Computed values

optB86b-vdW gives BaAg2GeS4 (I222, No. 23) (remark: doubtful: it includes the strain energy of another functional's geometry) a formation energy of -0.90 eV per atom.
PBEsol predicts that a substitutional Cd impurity at the Ga site in UGa3 (Pm-3m, No. 221) (1 in 24) has a substitution energy of 1.07 eV.